DFT results

We ran r2SCAN with a full core hole on an O atom (neighbours Zn at 1.95 Å (which has 4 O), Zn at 1.98 Å (4 O), In at 2.09 Å (5 O), In at 2.21 Å (5 O)) in amorphous In-Zn mixed oxide with a molar In-to-Zn ratio of 1:2 (quenched structure 3, no defects, broadening of 1 eV, energy axis shifted so the ZnO peak matches experiment) (remark: such values missed their lab check; a learned potential made the glass) and found that its photon energy at which the O K-edge absorption cross section first reaches 0.25 Mb is 531.78 eV, its intensity-weighted mean energy of the O K-edge absorption (528–548 eV) is 538.70 eV, its energy of the 1st of 4 peaks in the oxygen K-edge X-ray absorption spectrum is 533.2 eV, its absorption peak position E_peak at the O K edge (peak 2 of 4) is 536.3 eV, its E_peak (O K-edge absorption, peak 3 of 4) is 537.6 eV and its E_peak (O K-edge XAS, peak 4 of 4) is 545.8 eV.

We ran rev-vdW-DF2//r2SCAN+rVV10 on the reaction Hf* + 4 F* + 2 pyridine(g) → Hf vacancy + HfF4(py)2(g) (py = pyridine) at a top Hf atom (originally bonded to 6 F; already out on the surface, 6.3 Å from its lattice site) on fluorinated monoclinic HfO2(-111), with 18.3 F per nm² (in a rebuilt form of the surface, 1.31 nm² cell) (remark: not checked against measurements; the surface has many rebuilt forms, and lower ones may exist; the surface is metastable, as it has a lower form) and found that its overall reaction energy, normalised to the number of atoms removed is 0.01 eV.

We ran DD-PBE0 on HSE06 geometries on a nearest-neighbor Hf_Si–Hf_Si pair in alpha-quartz SiO2 (P3221, No. 154) (charge -1, spin 1/2, about C1 symmetry, nucleus: Hf with 4 O at 1.93 to 1.96 Å, part of the defect, 3.04 Å from the atom with the most spin) (remark: hardly checked against measurements for such a metal; the orbital term is left out, and may be large; the isotropic part lacks core polarization) and found that its ¹⁷⁷Hf isotropic hyperfine parameter a_iso is 173 MHz and its ¹⁷⁷Hf anisotropic hyperfine parameter b (A∥ = a + 2b) is 16.0 MHz.

We ran HSE06 on Ir_Sn in cassiterite (SnO2) (charge +2, spin 1/2, about D2h symmetry, nucleus: Ir with 6 O at 1.87 to 1.95 Å, part of the defect and with the most spin) (remark: transition-metal guests' couplings missed their lab check; the orbital term is left out, and may be large; the isotropic part lacks core polarization; in a test radical the isotropic part was over 25% off the all-electron value) and found that its anisotropic ¹⁹³Ir hyperfine constant b (A∥ = a + 2b) is -19.1 MHz.

When a Ga atom (bonded to 5 O at 1.88 to 2.06 Å) in amorphous In-Ga mixed oxide with a molar In-to-Ga ratio of 2:1 (defect-free, melt-quenched sample 8) is calculated with HSE06 on r2SCAN geometries (remark: such values missed their lab check; a learned potential made the glass), the gallium-71 quadrupolar coupling C_Q is -18.3 MHz.

When a Ga atom (bonded to 5 O; 3.93 Å from the defect) at an O vacancy with one H 2.3 Å away (charge +1; as H on metal; the missing O was bonded to 1 In, 1 Ga and 1 Zn; the metals nearest to the vacant site are In at 2.1 Å, Zn at 2.4 Å, Ga at 3.3 Å, In at 3.5 Å and Zn at 3.7 Å) in amorphous InGaZnO4 with a low mass density of 5.24 g cm⁻³ is calculated with r²SCAN (remark: not checked against measurements; a learned potential made the glass; includes a lasting rearrangement of the glass; without the cell's charged background, about 0.2 eV higher per unit of positive charge; with the core hole its sign may differ), the initial-state ΔBE(Ga 1s) vs. the Ga mean in the defect-free film is -0.02 eV and the initial-state chemical shift of the Ga 1s XPS binding energy from the same atom's defect-free value is 0.01 eV.

We ran HSE06 on a nearest-neighbor V_Ga–P_N pair in GaN (spin state with total moment 1 μB for defect charge -2 and 0 μB for defect charge -3) (remark: the same atoms are lower as another defect; such values missed their lab check) and found that its emission bandwidth at 0 K for hole capture by a center of charge -3 is 0.35 eV.

We ran TASK on O interstitial near the SiO2–Si(111) interface (2.9 Å inward from interface 1 in amorphous SiO2, bonded to 1 O + 1 Si at q = 0 and to 2 Si at q = -2) (remark: one site in one model; a metastable level in HSE06; the same calculation in HSE06 missed its lab check) and found that its 0/-1 trap level above the silicon valence band edge is 0.09 eV.

When C on Si's site next to Mg on Si's site in 4H-SiC (P63mc) (on the quasi-cubic site of Si and the quasi-cubic site of Si, net spin 1 μB at charge -1 and 0 μB at charge -2) is calculated with r²SCAN (remark: this method missed its lab check), the transition level ε(1−/2−) measured from the VBM is 1.20 eV and the transition level ε(1−/2−) measured down from the CBM is 1.41 eV.

When the recoil ejection of Cl from the surface of reconstructed amorphous Si3N4 with NH2 and NH, plus 3.4 HCl per nm² (kick along the outward normal to the Cl atom, which has no covalent bonds to the surface and lies 1.36 Å below the highest atom, 1.16 nm² cell at 0 K) is calculated with RPBE on r2SCAN geometries (remark: not checked against measurements; it's an ion on the surface but leaves neutral, so this includes moving an electron; a learned potential made the glass), the unrelaxed removal energy of neutral Cl (all atoms fixed) is 4.89 eV.

We ran ωB97M-V/C-PCM//B3LYP-D4 on the wet chemical oxidation of the Si-Ge bond in SiGe (cluster model Si(GeH3)(OH)2-GeH3) by aqueous H2O2 (1 M etchant, +6 explicit H2O, multi-step oxidation) (remark: this method missed its lab check; the change with temperature is unreliable; ωB97M-V's barriers for Ge and SiGe are far above those from measured etch rates) and found that its log10 of the Eyring rate constant per bond (s⁻¹) at 80 °C and 1 M etchant is -2.3.

When an ordered monolayer of the alcohol C10H5F17O (R-OH → RO* + ½ H2, R = 1H,1H,2H,2H-perfluorodecyl) on clean copper (111) surface (surface density 2.6 molecules per nm², 1 in each cell) is calculated with optB88-vdW on rev-vdW-DF2 geometries (remark: not checked against measurements; noisy by about 0.05 eV), the work function of the surface without the monolayer is 5.09 eV.

When a nearest-neighbor V_In–Mo_In pair in bixbyite In2O3 (Ia-3, No. 206) (In sites with 6 O ligands, mean bond length 2.19 Å, and 6 O ligands, mean bond length 2.19 Å, net spin moment 1 μB when the charge is +3 and 0 μB when it is +2) is calculated with HISS (remark: one charge is never the lowest (negative U); a lower electronic state was found; such values missed their lab check), the Franck-Condon photoionization energy for electron release from charge +2 is 3.24 eV.

We ran rev-vdW-DF2//r2SCAN+rVV10 on the reaction Al* + en(g) → Al(en)* (en = ethylenediamine) at a top Al atom (originally bonded to 3 F and 3 O) on fluorinated α-Al2O3 (0001) surface with an F coverage of 10.2 nm⁻² (rebuilt surface structure, A_cell = 1.37 nm²) (remark: not checked against measurements; a state may be metastable; the surface has many rebuilt forms, and lower ones may exist) and found that its reaction energy of ligand uptake is -3.11 eV.

When an O atom (bonded to 4 Zn; 3.44 Å from the defect) at an O vacancy (charge 0; the missing O was bonded to 1 In and 3 Zn; nearest metals In at 2.1 Å, Zn at 2.2 Å, Zn at 2.5 Å, Zn at 2.7 Å and Zn at 3.1 Å) in amorphous In-Zn mixed oxide with a molar In-to-Zn ratio of 1:5 is calculated with r²SCAN (remark: such values missed their lab check; a learned potential made the glass; it may ionize in a larger cell), the ¹⁷O quadrupolar coupling constant C_Q is 1.50 MHz and the ηQ is 0.63.

We ran TASK on r2SCAN geometries on In2O3 (Ia-3) with Mo on 1.56% of the In sites (4.8×10²⁰ cm⁻³) (periodic array of neutral dopants, site beside 6 O, at the undoped r2SCAN lattice, site symmetry -3, no spin-orbit coupling) (remark: not checked against measurements; another form is close in energy, and other methods may prefer it; dopant states pin the Fermi level, so the carrier count is an estimate) and found that its projection of the CBM state onto Mo is 14 % and its Ec(minority spin) − Ec(majority spin) is -0.031 eV.

When an O atom (bonded to 1 In and 3 Zn; 3.01 Å from the defect) at an O vacancy (charge +2; the missing O was bonded to 2 In and 1 Zn; nearest metals In at 2.4 Å, In at 2.4 Å, Zn at 2.7 Å, Zn at 3.0 Å and Zn at 3.4 Å) in amorphous In-Zn oxide (In:Zn = 1:3) is calculated with r²SCAN (remark: not checked against measurements; a learned potential made the glass; without the cell's charged background, about 0.2 eV higher per unit of positive charge; with the core hole its sign may differ), the initial-state ΔBE(O 1s) vs. the O mean in the defect-free film is 0.20 eV and the initial-state chemical shift of the O 1s XPS binding energy from the same atom's defect-free value is -0.01 eV.

When a free-standing 0.75 nm thick (101) film of W2N (I41/amd) (12 atomic layers, both faces W-terminated and cut 0.94 Å above the next N/W layer) is calculated with PBEsol + non-self-consistent spin-orbit coupling on rescaled r2SCAN geometries (remark: functionals differ widely on its moments), the DOS at EF is 0.567 states/(eV atom).

When initially clean Ru(10-10) after adsorption of 26.2 F atoms per nm² (in-plane supercell area: 0.92 nm2) is calculated with r2SCAN+rVV10 (remark: a rebuilt layer, which a real surface needn't reach; from a provisional projection; its electronic state is in doubt; r2SCAN+rVV10's magnetism here may be an artefact), the mean ICOHP of the intact Ru–Ru back bonds before modification, for surface Ru bonded to 1 F of the added atoms is -1.46 eV and the mean ICOHP of the intact Ru–Ru back bonds after modification, for surface Ru bonded to 1 added F is -1.53 eV.

When the gas-phase silylation InCl3 + Si2Cl6 → In(SiCl3)Cl2 + SiCl4 is calculated with ωB97X-D3(BJ), the r(In–Si) for the bond formed in the first product is 2.52 Å, the Mayer bond order between the newly bonded In and Si atoms in the first product is 0.89, the Hirshfeld stockholder charge on the first product's indium atom is 0.52 e, the new Si–Cl bond length in the second product is 2.02 Å, the Si–Cl Mayer bond order in the second product (new bond) is 1.25 and the partial atomic charge of silicon in the second product (Hirshfeld method) is 0.34 e.

When a surface O atom (bonded to Zr, and to Hf of the adsorbate; accepting an H bond from O; 0.4 Å above the adsorbate-free surface's top heavy atom) beside the adsorbed product of the step O-Hf(NMe2)3* + H2O → O-Hf(NMe2)2(OH)* + HNMe2 (earlier: Hf(NMe2)4 binds at O-H and loses NMe2 as HNMe2) on hydroxylated monoclinic ZrO2(-111) surface (4.5 bridging OH/nm²) (surface coverage 0.75 nm⁻²) is calculated with PBEsol ΔSCF on r2SCAN+rVV10 geometries (remark: its lab check passed, but had no case like this; the product may have lower forms), the O 1s binding energy (referenced to the vacuum level of the adsorbate-free surface, calibrated to one measured line) is 534.75 eV and the O 1s core-level shift with respect to the substrate line is -0.08 eV.

When an O atom (bonded to 1 In, 1 Ga and 2 Zn; 3.18 Å from the defect) at an O vacancy (charge 0; the missing O was bonded to 2 Ga and 2 Zn; nearest metals Ga at 1.3 Å, Zn at 1.8 Å, Zn at 2.0 Å, Ga at 2.4 Å and Ga at 3.2 Å) in amorphous In-Ga-Zn oxide (In:Ga:Zn = 1:2:1) is calculated with LAK on r2SCAN geometries (remark: such values missed their lab check; a learned potential made the glass; includes a lasting rearrangement of the glass), the ¹⁷O quadrupolar coupling constant C_Q is 2.75 MHz.

When a Pbcn GeO2 (001) slab model (α-PbO2 prototype, 4 cation layers, no substrate) (Miller indices referred to a 4.3 × 5.3 × 4.8 Å cell, clean surface) is calculated with one-shot HSE06 on r2SCAN+rVV10 orbitals and geometries (remark: not checked against measurements; the k-mesh can miss a band edge), the ionisation potential averaged over the two faces is 10.02 eV and the calculated VBM–CBM gap (counting any surface states) is 4.7 eV.

We ran r2SCAN on r2SCAN+rVV10 geometries on intact adsorbed GaMe3 on AlN(0001) surface with three F atoms per four surface Al atoms (surface coverage 1.00 nm⁻²) (remark: the slab has an unscreened polarization field; at best metastable, as a reacted form is lower; a bond of the surface opens) and found that its ΔVL on adsorption with respect to the adsorbate-free substrate is 0.13 eV.